compound & symmetry & system & theory & remark & result \\
\hline
clean AlN(10$\bar{1}$0) slab & - & F atom (bonded to Al of the surface; the lower in binding energy of 2 such; one of 2 alike) of reacted hexafluorobutadiene (split into 3 × F (on Al) and C4F3 (on Al and N)), surface concentration Γ = 1.08 nm⁻² & r2SCAN on r2SCAN+rVV10 geometries & other products may be lower & Bader charge of F (ground state) -0.86 e; Bader charge of F (with the core hole, counting its charge) -0.01 e; adsorbate's gain of Bader electrons with the core hole (which overstates the charge transfer) 0.12; range of the initial-state F 1s shifts over the like atoms (highest less lowest) 0.06 eV \\
clean (0001) surface of β-Si$_{3}$N$_{4}$ & - & F atom (bonded to Si of the surface; F-surface Si 1.58 Å) of reacted SF6 (split into F2S (on N) and 4 × F (on Si)), surface concentration Γ = 0.67 nm⁻² & r2SCAN on r2SCAN+rVV10 geometries & the surface is metastable, as it has a lower form; other products may be lower & Bader charge of F (ground state) -0.84 e; Bader charge of F (with the core hole, counting its charge) -0.01 e; adsorbate's gain of Bader electrons with the core hole (which overstates the charge transfer) 0.18 \\
hydroxylated (0001) slab of wurtzite ZnO (bridging OH: 5.6 nm⁻²) & - & F atom (in ClF2; bonded to Cl, and to Zn of the surface) of reacted ClF3 (split into ClF2 (on O and Zn) and F (on Zn)), surface concentration Γ = 0.92 nm⁻² & r2SCAN on r2SCAN+rVV10 geometries & the slab has an unscreened polarization field; other products may be lower & Bader charge of F (ground state) -0.61 e \\
CaF2 & Fm-3m & La on Ca's site next to a vacancy of F, charge 0, atom: F with 3 Ca at 2.39 Å and 1 La at 2.42 Å, 2.4 Å from the defect & DFT-r2SCAN & - & Bader charge of F (ground state) -0.84 e; change in the Bader charge of F (from the perfect crystal) 0.01 e \\
Ta5N6 & P63/mcm & F trapped at a vacancy of N, F next to 4 Ta and 4 N & DFT-r2SCAN & the real crystal is probably full of vacancies, unlike this ideal one & Bader charge of F -0.80 e; Bader volume of F 9.4 Å³ \\
unpassivated Si(111) surface in the 2×2 adatom–rest-atom structure & - & F atom (bonded to Si of the surface) of reacted HF (split into F (on Si) and H (on Si)), surface concentration Γ = 0.65 nm⁻² & r2SCAN on r2SCAN+rVV10 geometries & the real surface's full reconstruction is left out; other products may be lower & Bader charge of F (ground state) -0.86 e; Bader charge of F (with the core hole, counting its charge) -0.07 e; adsorbate's gain of Bader electrons with the core hole (which overstates the charge transfer) 0.21 \\
hexagonal Co & P6$_{3}$/mmc & (0001) cleavage with F occupying interstitial sites on the fracture plane, F coverage 4.78 atoms nm⁻² or 1 per 4 primitive 1×1 cells, no net cell charge, cleavage through a 1.98 Å interlayer gap, F on the relaxed free surface after separation & DFT-PBEsol & - & Bader charge of F -0.67 e; shortest F-Co distance 2.034 Å; height of F above the outermost host atom 1.42 Å; magnetic moment of F 0.12 μB \\
monoclinic HfO$_{2}$($\bar{1}$11) fluorinated to 18.3 F atoms/nm² & - & F atom (bonded to Hf of the surface) of intact adsorbed ClF3, surface concentration Γ = 0.76 nm⁻² & r2SCAN on r2SCAN+rVV10 geometries & the surface is metastable, as it has a lower form; partly dissociated, with a bond stretched by over 18%; a bond of the surface opens & Bader charge of F (ground state) -0.62 e; Bader charge of F (with the core hole, counting its charge) 0.01 e; adsorbate's gain of Bader electrons with the core hole (which overstates the charge transfer) 0.21 \\
bare Pt(111) & - & F atom (bonded to Pt of the surface) of the adsorbed product of the step MoF6 → MoF5* + F*, coverage 0.94 per nm² & r2SCAN on r2SCAN+rVV10 geometries & the program warned about the relaxation's electronic state; the product may have lower forms & Bader charge of F (ground state) -0.55 e; Bader charge of F (with the core hole, counting its charge) 0.01 e; adsorbate's gain of Bader electrons with the core hole (which overstates the charge transfer) 0.54 \\
cubic TiN & Fm$\bar{3}$m & (100) cleavage with F replacing N atoms at the fracture plane, F at 2.79 atoms per nm² = 1 per 4 primitive cells of the plane, no net charge, cut between atomic planes spaced 2.12 Å, Ti+N on both sides, relaxed cleaved surface carrying F & DFT-r2SCAN & - & Bader charge of F -0.87 e; shortest F-Ti distance 2.386 Å; height of F above the outermost host atom 0.82 Å \\
monoclinic HfO$_{2}$(010) sandwiched between Pt(111) electrodes & - & added F atom (bonded to 2 Hf at 2.13 Å and 1 Pt at 2.24 Å; 1.9 Å into the monoclinic HfO2(010) from the electrode's outer plane) at interstitial F (1.9 Å into the monoclinic HfO2(010) from the electrode's outer plane) in a stack & DFT-r2SCAN & one small model of the interface & Bader charge of F (ground state) -0.77 e; gain of electrons on the atom with a core hole (in the bands within about 1 eV of the Fermi level) -0.02 \\